## LaNiZn in Pnma
GGA-PBE results
shear modulus G: 16.2 GPa
E-modulus: 45 GPa

## orthorhombic LaCoAl4 in #51
GGA-PBE results
shear modulus G: 62 GPa
E-modulus: 149 GPa

## orthorhombic LaGdRhTe3 in #63
r2SCAN meta-GGA results
shear modulus G: 18 GPa
E-modulus: 48 GPa

## hexagonal MgCo3B2 in #191
r2SCAN meta-GGA results
shear modulus G: 126 GPa
E-modulus: 317 GPa

## KHg2TlAs2 in P21/m
r2SCAN+rVV10 results
shear modulus G: 17.6 GPa
E-modulus: 46.8 GPa

## hexagonal ScPt2In in #194
r2SCAN meta-GGA results
shear modulus G: 37 GPa
E-modulus: 103 GPa

## CaF2-type PtGa2
GGA-PBE results
shear modulus G: 21 GPa
E-modulus: 60 GPa

## rhombohedral CoAlO3 in #161, no spin
r2SCAN+U results
shear modulus G: 167 GPa
E-modulus: 414 GPa

## rhombohedral PdPt2Hg in #166, no spin
r2SCAN meta-GGA results
shear modulus G: 42 GPa
E-modulus: 117 GPa

## Li2VIO7 in P1
r2SCAN+U results
shear modulus G: 27 GPa
E-modulus: 72 GPa

## VMnSi4 in P4/mmm, no spin
r2SCAN meta-GGA results
shear modulus G: 141 GPa
E-modulus: 343 GPa

## tetragonal TaV4Mn5 in #139
r2SCAN meta-GGA results
shear modulus G: 76 GPa
E-modulus: 178 GPa

## Mg2RhB2 in Cmmm
r2SCAN meta-GGA results
shear modulus G: 86 GPa
E-modulus: 211 GPa

## K2Au2SnS4 in C222
r2SCAN meta-GGA results
shear modulus G: 5 GPa
E-modulus: 14 GPa

## rhombohedral CsLuS2 in #166
r2SCAN+rVV10 results
shear modulus G: 31 GPa
E-modulus: 78 GPa

## cubic Hf2RuIr in #225
r2SCAN meta-GGA results
shear modulus G: 60 GPa
E-modulus: 163 GPa

## hexagonal Zr4AsTe3 in #187
r2SCAN meta-GGA results
shear modulus G: 68 GPa
E-modulus: 167 GPa

## rhombohedral GdYSeS in #160
r2SCAN meta-GGA results
shear modulus G: 44 GPa
E-modulus: 114 GPa

## BaCuCrS3 in Cmcm
r2SCAN meta-GGA results
shear modulus G: 40 GPa
E-modulus: 100 GPa

## rhombohedral NaTaN2 in #166, no spin
r2SCAN meta-GGA results
shear modulus G: 107 GPa
E-modulus: 258 GPa

## cubic Ti6SnSb in #200
GGA-PBE results
shear modulus G: 28 GPa
E-modulus: 79 GPa

## monoclinic CuCoO2(OH)2 in #6
r2SCAN+rVV10 results
shear modulus G: 112 GPa
E-modulus: 278 GPa

## cubic V6RuSi in #200
r2SCAN meta-GGA results
shear modulus G: 99.1 GPa
E-modulus: 259 GPa

## hexagonal Ce2Co3Si in #194
GGA-PBE results
shear modulus G: 46.6 GPa
E-modulus: 126 GPa